{"formula": "SiGe2N4", "sg": "P21/m", "case": "neutral Si-on-Ge antisite (site 2 of 2), 28-atom cell, from the pure elements", "xc": "DFT-PBE", "remark": "doubtful: it includes the strain energy of another functional's geometry", "E_form [eV]": -2.53}
{"formula": "MgS", "case": "(001) film, about 10 Å thick, with Sr for the outermost Mg", "xc": "DFT-PBEsol", "avg. NN distance rNN [Å]": 2.600, "first-neighbor distance from a substitutional site to the film's host atoms [Å]": 2.606}
{"formula": "Cd2HgSTe2", "sg": "Imm2, no. 44", "xc": "Stillinger-Weber (force field)", "average volume per atom [Å3/atom]": 30.7}
{"formula": "TiMoN2", "sg": "P-6m2, no. 187", "case": "oxygen-on-nitrogen substitution (O_N), 1 in 18", "xc": "DFT (LDA)", "density of states N(E) averaged over approximately EF ± 0.4 eV [states/eV per atom]": 0.328}
{"formula": "Sn3SiC4", "sg": "P-43m, no. 215", "xc": "DFT-r2SCAN", "formation energy from the elements [eV per atom]": 0.50}
{"formula": "GaAlP2 (100) surface", "sg": "P-4m2, no. 115", "case": "9.7 Å film", "xc": "HSE06@PBE", "EA [eV]": 4.22}
{"formula": "diamond cubic silicon", "xc": "RPBE", "G_Hill [GPa]": 61.90, "E_Hill [GPa]": 149.4, "C11 [GPa]": 148.9, "C12 [GPa]": 52.75, "C44 [GPa]": 73.31, "Poisson's ratio νH in the Hill approximation": 0.206, "experiment": "shear modulus = 63.7 GPa (300 K), Young's modulus = 161 GPa (polycrystal, polysilicon), C11 = 165.64 GPa (single crystal, 298 K, pure, ultrasonic), C12 = 63.9 GPa (cubic, single crystal, 298 K), C44 = 79.59 GPa (diamond cubic, single crystal), Poisson's ratio = 0.22 (298 K)"}
{"formula": "α-titanium trichloride", "case": "atomically thin sheet, 1 layer", "xc": "optB88-vdW", "density of states N(E) averaged over approximately EF ± 0.2 eV [states/eV per atom]": 0.729, "spin polarization near EF [%]": 99.99, "max. atomic spin moment ms [μ_B]": 0.926}